1. 2H-tungsten ditelluride [P63/mmc, no. 194]: r2SCAN with spin-orbit coupling VBM spin splitting (r2SCAN) 0.000 meV, r2SCAN-calculated Rashba SOC parameter α of the VB edge 0.00 eV Å, r2SCAN spin splitting at the conduction band minimum 0.000 meV, αR (CBM, r2SCAN) 0.00 eV Å, valley splitting at the valence band maximum (r2SCAN) 0.000 meV
2. Hg3AlF6 [R-3m, no. 166]: G₀W₀@r2SCAN (with r2SCAN's spin-orbit coupling added) calculated smallest direct gap from G0W0 with spin-orbit coupling 3.90 eV, calculated ΔEg (direct minus fundamental, SOC-corrected G0W0) 0.09 eV
3. TaFeB [P-62m, no. 189]: PBE shear modulus 172.2 GPa, elastic modulus (E) 426 GPa
4. MgBeSi2N4 [Pmn21, no. 31]: r2SCAN ρ_calc 3.22 g/cc, formation energy with respect to competing phases 64 meV/atom, atomisation energy per atom 5.57 eV atom⁻¹
5. EuCu3O4 [Pm-3n, no. 223]: r2SCAN V/N 11 Å³ per atom
6. wurtzite MnO [P63mc]: HSE06 net magnetic moment μ 0.0 μ_B/atom
7. ScNi2P [Pnma, no. 62]: PBE heat of formation -0.9 eV atom⁻¹
8. GaGeSe [R-3m]: r2SCAN+rVV10 net magnetic moment μ 0.0 μ_B/atom
9. CsHfO2F [P4/mmm]: HSEsol calculated energy band gap 4.2 eV
10. NaAg2MoF6 [Fm-3m, no. 225]: r2SCAN+U heat of formation -2.1 eV atom⁻¹
11. BaIn2 [Imma, no. 74]: r2SCAN V/N 33 Å³ per atom
12. ScRe3Si8 [P4/mmm, no. 123]: r2SCAN calculated energy band gap 0.0 eV